Simulation summary

Calculations on the (121) face of LaO<sub>3</sub>Sc [No. 74] with DFT (r2SCAN) yield an IP of 6.02 eV.
With DFT (r2SCAN), we obtain for the (10-12) face of Cu<sub>2</sub>N<sub>2</sub>Th [No. 164] an IP of 2.48 eV.
Calculations on the (100) face of GaS<sub>4</sub>TlZn [No. 82] with r2SCAN+rVV10 yield an IP of 6.55 eV.
Calculations on the (101) face of BaCaSi [No. 62] with DFT (PBE) yield an IP of 2.36 eV.
Calculations on the (101) face of HgLu<sub>2</sub>S<sub>4</sub> [No. 62] with r2SCAN+rVV10 yield an IP of 5.55 eV.
Calculations on the (001) face of BrLuO [No. 129] with r2SCAN+rVV10 yield an IP of 7.50 eV.
Calculations on the (10-10) face of NNaSn [No. 186] with r2SCAN+rVV10 yield an IP of 3.08 eV.
Calculations on the (201) surface of Cs2YbI2Br2 [Cmmm] with r2SCAN+rVV10 yield an IP of 1.95 eV.
Calculations on the (100) face of β-OPb [No. 57] with optB86b-vdW yield an IP of 4.90 eV.
With r2SCAN+rVV10, we obtain for the (100) surface of Ra3SiO [Pnma] an IP of 1.90 eV.
With r2SCAN+D4, we obtain for the (10-11) face of GeI<sub>2</sub> [No. 148] an IP of 5.38 eV.
Calculations on the (100) face of PScSe [No. 62] with r2SCAN+rVV10 yield an IP of 6.01 eV.
Calculations on the (100) face of IInTe [No. 14] with r2SCAN+rVV10 yield an IP of 6.35 eV.
Calculations on the (010) face of AsO<sub>5</sub>Ta [No. 19] with DFT (r2SCAN) yield an IP of 8.40 eV.
With r2SCAN+rVV10, we obtain for the (001) face of PdPt<sub>2</sub>Rb<sub>2</sub>S<sub>4</sub> [No. 69] an IP of 3.46 eV.
With r2SCAN+rVV10, we obtain for the (0001) surface of TlScS2 [P63/mmc] an IP of 4.32 eV.
With DFT (r2SCAN), we obtain for the (100) face of BeO<sub>2</sub>Sr [No. 122] an IP of 4.05 eV.
Calculations on the (10-14) face of AlC<sub>2</sub>LiO<sub>6</sub> [No. 148] with DFT (r2SCAN) yield an IP of 7.38 eV.
With r2SCAN+rVV10, we obtain for the (110) face of BLaN<sub>2</sub> [No. 36] an IP of 5.08 eV.
Calculations on the (010) surface of LiBa2LuSi2 [Pmc21] with r2SCAN+rVV10 yield an IP of 2.11 eV.
With DFT (r2SCAN), we obtain for the (100) face of spinel Mg<sub>2</sub>O<sub>4</sub>Si an IP of 7.74 eV.
Calculations on the (001) surface of LaRhGe [Pnma] with DFT (r2SCAN) yield an IP of 3.20 eV.
Calculations on the (001) face of CuIKr [No. 129] with r2SCAN+D4 yield an IP of 4.83 eV.
With r2SCAN+rVV10, we obtain for the (110) surface of BaGa2SiTe6 [I222] an IP of 5.46 eV.
With r2SCAN+rVV10, we obtain for the (001) face of ClLuSe [No. 59] an IP of 6.38 eV.
With DFT (r2SCAN), we obtain for the (010) face of NOTa [No. 29] an IP of 6.68 eV.
With DFT (r2SCAN), we obtain for the (100) face of sodalite-type Mg<sub>4</sub>N<sub>12</sub>P<sub>6</sub>S an IP of 5.02 eV.
Calculations on the (001) face of CsInO<sub>6</sub>Ti<sub>2</sub> [No. 2] with r2SCAN+rVV10 yield an IP of 3.79 eV.
Calculations on the (0001) face of CuNaNb<sub>2</sub>S<sub>4</sub> [No. 166] with DFT (r2SCAN) yield an IP of 1.85 eV.
With r2SCAN+rVV10, we obtain for the (01-12) face of AuLaO<sub>2</sub> [No. 166] an IP of 4.85 eV.
With DFT (r2SCAN), we obtain for the (0001) face of Bi<sub>2</sub>Pb<sub>7</sub>Te<sub>10</sub> [No. 166] an IP of 5.77 eV.
Calculations on the (010) face of F<sub>4</sub>H<sub>2</sub>Mg [No. 31] with r2SCAN+rVV10 yield an IP of 10.61 eV.